An O atom (bonded to 4 In; 2.66 Å from the defect) at an O vacancy holding one H (charge -1; as H on metal; the missing O was bonded to 3 In; nearest metals In at 1.8 Å, In at 2.0 Å, In at 2.5 Å, Zn at 2.6 Å and In at 3.6 Å) in amorphous In-Ga-Zn oxide (In:Ga:Zn = 3:1:1) was studied in r2SCAN meta-GGA (remark: not checked against measurements; a learned potential made the glass; metals trap two of the electrons, and in HSE06 such forms are almost never as stable as charge +1; without the cell's charged background, about 0.2 eV higher per unit of positive charge; with the core hole its sign may differ), where its O 1s binding energy shift without final-state effects, relative to the O average in the defect-free film equals -0.02 eV and its initial-state contribution to the O 1s binding energy shift, referenced to the same atom with no defect present equals -0.11 eV.
Within HSE06 hybrid DFT, N on O's site in amorphous In-Zn oxide (In:Zn = 1:2) (at an O site originally bonded to Zn at 1.95 Å, Zn at 2.03 Å, In at 2.12 Å, In at 2.51 Å, Fermi level at the conduction band minimum, against ½N2 and ½O2) (remark: a learned potential made the glass; not checked against measurements, and a related check on crystals missed; one site in one model; includes a lasting rearrangement of the glass) is found to have an energy of formation for charge state +1 of 5.22 eV.